Calculated properties

Mg2CuAu8 (space group Immm) by r2SCAN meta-GGA => unscreened Drude plasma energy 6.34 eV, minimum principal-axis bare plasma energy ħω_p,min 5.63 eV, negative of the ratio of the real to the imaginary part of the permittivity at 633 nm 1.7, solar absorptance αs (opaque) 23 %, T_lum (film thickness 10 nm) 37 %, bandwidth of hyperbolic dispersion 0.00 eV
WFeRhIr (space group I-4m2) by r2SCAN meta-GGA => unscreened Drude plasma energy 5.70 eV, minimum principal-axis bare plasma energy ħω_p,min 5.62 eV, solar absorptance αs (opaque) 40 %, T_lum (film thickness 10 nm) 12 %, bandwidth of hyperbolic dispersion 0.00 eV, mean ε2 over 800–2500 nm (interband only, no Drude term) 28
Ti3Cu2 (space group I4/mmm) by r2SCAN meta-GGA => unscreened Drude plasma energy 3.81 eV, minimum principal-axis bare plasma energy ħω_p,min 2.93 eV, first (lowest) plasmon energy 15.59 eV, solar absorptance αs (opaque) 42 %, T_lum (film thickness 10 nm) 21 %, bandwidth of hyperbolic dispersion 0.00 eV
PtAu2Zn3 (space group C2/c) by r2SCAN meta-GGA => unscreened Drude plasma energy 6.78 eV, minimum principal-axis bare plasma energy ħω_p,min 6.08 eV, negative of the ratio of the real to the imaginary part of the permittivity at 633 nm 0.32, solar absorptance αs (opaque) 31 %, T_lum (film thickness 10 nm) 28 %, bandwidth of hyperbolic dispersion 0.00 eV
MgPd3Ag (space group C2/c) by r2SCAN meta-GGA => unscreened Drude plasma energy 5.21 eV, minimum principal-axis bare plasma energy ħω_p,min 4.25 eV, negative of the ratio of the real to the imaginary part of the permittivity at 633 nm 0.37, solar absorptance αs (opaque) 37 %, T_lum (film thickness 10 nm) 29 %, bandwidth of hyperbolic dispersion 0.00 eV
Pd7ZnAs2 (space group I4/mmm) by r2SCAN meta-GGA => unscreened Drude plasma energy 4.67 eV, minimum principal-axis bare plasma energy ħω_p,min 4.30 eV, negative of the ratio of the real to the imaginary part of the permittivity at 633 nm 0.39, solar absorptance αs (opaque) 38 %, T_lum (film thickness 10 nm) 28 %, bandwidth of hyperbolic dispersion 0.00 eV
Co3Ir (space group Cmmm) by r2SCAN meta-GGA => unscreened Drude plasma energy 6.51 eV, minimum principal-axis bare plasma energy ħω_p,min 6.26 eV, negative of the ratio of the real to the imaginary part of the permittivity at 633 nm 0.29, solar absorptance αs (opaque) 31 %, T_lum (film thickness 10 nm) 18 %, bandwidth of hyperbolic dispersion 0.00 eV
Li8CdTl3 (space group Cm) by r2SCAN meta-GGA => unscreened Drude plasma energy 5.18 eV, minimum principal-axis bare plasma energy ħω_p,min 4.46 eV, first (lowest) plasmon energy 10.19 eV, negative of the ratio of the real to the imaginary part of the permittivity at 633 nm 0.82, solar absorptance αs (opaque) 33 %, T_lum (film thickness 10 nm) 43 %
NiPtO4 (space group I4_1md) by r²SCAN+U => unscreened Drude plasma energy 2.10 eV, minimum principal-axis bare plasma energy ħω_p,min 1.58 eV, first (lowest) plasmon energy 8.88 eV, solar absorptance αs (opaque) 62 %, T_lum (film thickness 10 nm) 65 %, bandwidth of hyperbolic dispersion 0.00 eV
Zr3TaS8 (space group R-3m) by r²SCAN+rVV10 => unscreened Drude plasma energy 2.48 eV, minimum principal-axis bare plasma energy ħω_p,min 1.55 eV, first (lowest) plasmon energy 0.95 eV, transparency window width above the plasmon energy 0.74 eV, solar absorptance αs (opaque) 68 %, T_lum (film thickness 10 nm) 38 %
Ce6Mg23Sn (space group Fm-3m) by r2SCAN meta-GGA => unscreened Drude plasma energy 1.85 eV, first (lowest) plasmon energy 11.12 eV, negative of the ratio of the real to the imaginary part of the permittivity at 633 nm 0.33, solar absorptance αs (opaque) 35 %, T_lum (film thickness 10 nm) 24 %, mean ε2 over 800–2500 nm (interband only, no Drude term) 51
Ba2PdZn7 (space group P-4m2) by r2SCAN meta-GGA => unscreened Drude plasma energy 4.23 eV, minimum principal-axis bare plasma energy ħω_p,min 3.42 eV, first (lowest) plasmon energy 10.03 eV, negative of the ratio of the real to the imaginary part of the permittivity at 633 nm 0.94, solar absorptance αs (opaque) 30 %, T_lum (film thickness 10 nm) 32 %
LaMg2Al (space group Cmcm) by r2SCAN meta-GGA => unscreened Drude plasma energy 2.29 eV, minimum principal-axis bare plasma energy ħω_p,min 2.18 eV, first (lowest) plasmon energy 11.59 eV, negative of the ratio of the real to the imaginary part of the permittivity at 633 nm 0.34, solar absorptance αs (opaque) 37 %, T_lum (film thickness 10 nm) 19 %
La8As3NTe4 (space group R-3m) by r²SCAN+rVV10 => unscreened Drude plasma energy 2.64 eV, minimum principal-axis bare plasma energy ħω_p,min 2.07 eV, first (lowest) plasmon energy 10.56 eV, solar absorptance αs (opaque) 67 %, T_lum (film thickness 10 nm) 59 %, bandwidth of hyperbolic dispersion 0.00 eV
LaMgAg (space group P-6m2) by r2SCAN meta-GGA => unscreened Drude plasma energy 3.26 eV, minimum principal-axis bare plasma energy ħω_p,min 3.20 eV, first (lowest) plasmon energy 10.47 eV, negative of the ratio of the real to the imaginary part of the permittivity at 633 nm 1.1, solar absorptance αs (opaque) 32 %, T_lum (film thickness 10 nm) 37 %
La2AgO4 (space group I4/mmm) by r2SCAN meta-GGA => unscreened Drude plasma energy 3.39 eV, minimum principal-axis bare plasma energy ħω_p,min 0.05 eV, first (lowest) plasmon energy 1.79 eV, interband absorption edge 3.62 eV, transparency window width above the plasmon energy 1.83 eV, solar absorptance αs (opaque) 64 %